| Compound | Case | Functional | Remark | Stable defect charge at E_F = 0, with E_F measured from the VBM of bixbyite In2O3 [e] | Thermodynamically stable charge state q at E_F = E_c of bixbyite In2O3 [e] |
|---|---|---|---|---|---|
| an O vacancy with added N near the interface of amorphous Al2O3 on bixbyite In2O3(001) | 1.2 Å into the amorphous Al2O3 from interface 1 | HSE | one site in one model; shallow levels aren't counted | 3 | -1 |